Simulation summary

the second intermediate in the aqueous cleavage of the Si-O bond of Si(NHSiH3)2(OH)-OSiH3 (a cluster model of silicon oxynitride) by HF with H3O⁺ (3 further explicit waters, etchant at 1 mol/L, its parts already together, associative path; at this point: adduct) was studied in B3LYP-D4/C-PCM, where its Si–O_LG distance (LG: leaving group) equals 1.630 angstrom, its new Si–F bond length equals 1.632 angstrom and its bond angle between the newly attached and departing groups equals 117 degrees.

the fifth transition state in the aqueous cleavage of the Si-O bond of Si(OSiH3)2(OH)-OH (a cluster model of SiO2) by HF with H3O⁺ (3 further explicit waters, etchant at 1 mol/L, its parts already together, associative path; at this point: Si-O breaks) was studied in B3LYP-D4/C-PCM, where its Si–O_LG distance (LG: leaving group) equals 2.333 angstrom and its magnitude of the unstable-mode frequency equals 154 cm-1.

Within B3LYP-D4/C-PCM, the intermediate in the aqueous cleavage of the Si-O bond of Si(OH)3-OSiH3 (a cluster model of SiO2) by F⁻ with NH4⁺ (3 further explicit waters, etchant at 1 mol/L, its parts already together, associative path; at this point: adduct) is found to have a Si–O_LG distance (LG: leaving group) of 1.743 angstrom, a new Si–F bond length of 1.754 angstrom and a bond angle between the newly attached and departing groups of 179 degrees.

the intermediate (INT) along the aqueous-phase pathway for Si–O bond breaking by F⁻ in the Si(OH)2F-OSi(OH)3 cluster model of SiO2 (3 further explicit waters, etchant at 1 mol/L, associative path; at this point: adduct) was studied in B3LYP-D4/C-PCM, where its Si–O_LG distance (LG: leaving group) equals 1.650 angstrom.